## monoclinic Cu$_{2}$ScTe$_{4}$Y (P2/m)
r²SCAN results
theoretical smallest direct gap: 0.786 eV